Simulation summary

- Cm6ReO12 [No. 148]: DFT-r2SCAN hole effective mass in the ab plane 48 m_e